We ran MS0 on Mo5Nb2Ta (Fmmm) and found that its density of states within about 0.4 eV of the Fermi energy is 0.573 states/eV per atom.
When chromium at the niobium position (CrNb) in InNb2 (I4/mmm) (1 out of 18) is calculated with hybrid DFT (HSE06), the density of states within about 0.4 eV of the Fermi energy is 0.522 states/eV per atom.
We ran HSE03 on tellurium at the selenium position (TeSe) (next to 2 Ir and 1 Ni) in IrNiSe4 (C2/m) (1 out of 24) and found that its density of states within about 0.4 eV of the Fermi energy is 0.317 states/eV per atom.
When a neutral carbon vacancy defect (VC) (site 2 of 3) in C3N4Zr7 (Cm) (42 atoms per supercell) is calculated with DFT (PBEsol), the density of states within about 0.4 eV of the Fermi energy is 0.266 states/eV per atom.
We ran DFT (r2SCAN) on a neutral iridium vacancy defect (VIr) in CoIr2Rh9 (P4/mmm) (48 atoms per supercell) (remark: not the ground state) and found that its density of states within about 0.4 eV of the Fermi energy is 1.152 states/eV per atom, its degree of spin polarisation around E_F is -0.64 %, its total spin moment m_s of the cell is 12.56 μ_B and its maximum atom-resolved spin moment is 2.269 μ_B.
We ran DFT (r2SCAN) on Bi3CuLa5 (P63/mcm) (remark: doubtful: a missing or small moment may come from starting with too little spin, or none) and found that its density of states within about 0.4 eV of the Fermi energy is 1.031 states/eV per atom.
We ran r2SCAN+SOC on Mo substituting for Pd in PdIn (Pm-3m) (1 in 16) and found that its density of states within about 0.4 eV of the Fermi energy is 0.331 states/eV per atom.
We ran OFR2 on InOY2Zr (P4/mmm) and found that its density of states within about 0.4 eV of the Fermi energy is 0.696 states/eV per atom.